Simulation summary

Within DFT-LDA, InGa2Al2P5 (Imm2) (-1.2% biaxial strain in the (010) plane) is found to have a longest distance from Al to its first shell of neighbours of 2.354 Å and a strain normal to the (010) plane of 0.809 %. Within GGA-PBE, orthorhombic Sc6InAlN8 (Pmmm) (ε_[100] = +0.75%, uniaxial) is found to have a longest distance from Al to its first shell of neighbours of 2.189 Å and a mean transverse strain of -0.154 %. orthorhombic Sc4Al3N7 (Immm) was studied in GGA-PBEsol, where its longest distance from Al to its first shell of neighbours equals 2.184 Å. Within GGA-PBE, monoclinic Ga3AlAs2Bi2 (Pm) (-1% biaxial strain parallel to (001)) is found to have a longest distance from Al to its first shell of neighbours of 2.789 Å and a strain normal to the (001) plane of 0.593 %. orthorhombic AlCoPtNi (Pmmm) (ε_[001] = -1%, uniaxial) was studied in GGA-PBEsol, where its longest distance from Al to its first shell of neighbours equals 2.595 Å and its mean transverse strain equals 0.381 %. triclinic Li4AlGa3O8 (P1) (-2.4% biaxial strain parallel to (001)) was studied in r²SCAN, where its longest distance from Al to its first shell of neighbours equals 1.767 Å and its strain normal to the (001) plane equals 2.245 %. Within GGA-PBEsol, AgAl3 (Cmmm) (-0.8% uniaxial strain along [010]) is found to have a longest distance from Al to its first shell of neighbours of 2.865 Å. Within GGA-PBE, monoclinic Ga6AlP2As5 (Cm) (ε_[100] = -1%, uniaxial) is found to have a longest distance from Al to its first shell of neighbours of 2.474 Å and a mean transverse strain of 0.293 %. In2GaAlAs4 (Pm) (+1.5% biaxial strain in the (100) plane) was studied in GGA-PBE, where its longest distance from Al to its first shell of neighbours equals 2.567 Å and its strain normal to the (100) plane equals -0.674 %. Within GGA-PBEsol, monoclinic ScAlO3 (Cm) (+0.75% biaxial strain parallel to (100)) is found to have a longest distance from Al to its first shell of neighbours of 2.144 Å and a strain normal to the (100) plane of -0.909 %. Within GGA-PBE, orthorhombic Ti3Ru2Al3 (Pmm2) (ε_[100] = +1.6%, uniaxial) is found to have a longest distance from Al to its first shell of neighbours of 3.227 Å and a mean transverse strain of -0.602 %. Within GGA-PBE, ScGa2AlN4 (Pm) (-1% uniaxial strain along [010]) is found to have a longest distance from Al to its first shell of neighbours of 1.942 Å and a mean transverse strain of 0.261 %. orthorhombic In2Ga2AlN5 (Imm2) (+1% biaxial strain parallel to (001)) was studied in GGA-PBEsol, where its longest distance from Al to its first shell of neighbours equals 1.923 Å and its strain normal to the (001) plane equals -1.193 %. Within r²SCAN, orthorhombic NbRuCuAl (Pmmm) (+0.8% biaxial strain parallel to (001)) is found to have a longest distance from Al to its first shell of neighbours of 2.689 Å and a strain normal to the (001) plane of -0.532 %. Within GGA-PBEsol, Sc2NbVAl4Sb4 (C222) (+1.6% biaxial strain in the (010) plane) is found to have a longest distance from Al to its first shell of neighbours of 3.626 Å and a strain normal to the (010) plane of -0.602 %. monoclinic YScAlInN4 (Cm) (ε_[001] = -2.4%, uniaxial) was studied in r²SCAN, where its longest distance from Al to its first shell of neighbours equals 2.150 Å and its mean transverse strain equals 0.528 %. Within GGA-PBE, monoclinic Be5Fe2Al4 (C2/m) (+2.4% biaxial strain parallel to (001)) is found to have a longest distance from Al to its first shell of neighbours of 3.010 Å and a strain normal to the (001) plane of -1.056 %. Within GGA-PBEsol, monoclinic ordered In0.5Al1.5O3 (Cm) (-1.5% biaxial strain parallel to (100)) is found to have a longest distance from Al to its first shell of neighbours of 2.031 Å and a strain normal to the (100) plane of 1.804 %. AlB7N8 (Imm2) (at 8 GPa) was studied in PBE+D3(BJ), where its longest distance from Al to its first shell of neighbours equals 1.629 Å and its change in volume equals -13.43 %. Within GGA-PBEsol, monoclinic AlInGa4P4As2 (Cm) (+2% biaxial strain parallel to (100)) is found to have a longest distance from Al to its first shell of neighbours of 2.464 Å and a strain normal to the (100) plane of -0.970 %. monoclinic MgZnAl4O8 (Cm) (-0.75% biaxial strain parallel to (001)) was studied in r²SCAN, where its longest distance from Al to its first shell of neighbours equals 2.017 Å and its strain normal to the (001) plane equals 0.792 %. Within GGA-PBE, monoclinic Al4B3P7 (Cm) (+1% biaxial strain parallel to (001)) is found to have a longest distance from Al to its first shell of neighbours of 2.429 Å and a strain normal to the (001) plane of -0.458 %. In2GaAlN4 (Pm) (+2% uniaxial strain along [010]) was studied in r²SCAN, where its longest distance from Al to its first shell of neighbours equals 2.001 Å and its mean transverse strain equals -0.547 %. Within GGA-PBEsol, monoclinic Ga3AlSbPAs2 (Pm) (+1.5% biaxial strain parallel to (001)) is found to have a longest distance from Al to its first shell of neighbours of 2.500 Å and a strain normal to the (001) plane of -0.794 %. AlCu (P-1) (+1% uniaxial strain along [001]) was studied in r²SCAN, where its longest distance from Al to its first shell of neighbours equals 3.043 Å and its mean transverse strain equals -0.245 %. orthorhombic Y2AlSi2 (Immm) was studied in r²SCAN, where its longest distance from Al to its first shell of neighbours equals 2.624 Å. Within GGA-PBEsol, monoclinic ordered Ga1.5Al0.5O3 (Cm) (ε_[010] = +2%, uniaxial) is found to have a longest distance from Al to its first shell of neighbours of 2.047 Å and a mean transverse strain of -0.502 %. Within GGA-PBEsol, orthorhombic ordered TaGa0.5Al0.5 (Pmmm) (-2.25% biaxial strain parallel to (001)) is found to have a longest distance from Al to its first shell of neighbours of 2.840 Å and a strain normal to the (001) plane of 1.198 %. Within GGA-PBEsol, orthorhombic Ir2NiCuAl4 (Cmmm) (ε_[010] = -1.2%, uniaxial) is found to have a longest distance from Al to its first shell of neighbours of 3.061 Å and a mean transverse strain of 0.443 %. Within GGA-PBEsol, Ga2AlAs3 (Imm2) (+0.8% biaxial strain in the (001) plane) is found to have a longest distance from Al to its first shell of neighbours of 2.467 Å and a strain normal to the (001) plane of -0.792 %. Within GGA-PBE, orthorhombic Ta3Al5 (Pmmm) (-2% biaxial strain parallel to (001)) is found to have a longest distance from Al to its first shell of neighbours of 3.025 Å and a strain normal to the (001) plane of 1.795 %. orthorhombic Al2Se2ClBr (Pmm2) (-2.4% biaxial strain parallel to (001)) was studied in PBE+D3(BJ), where its longest distance from Al to its first shell of neighbours equals 2.537 Å and its strain normal to the (001) plane equals 2.003 %.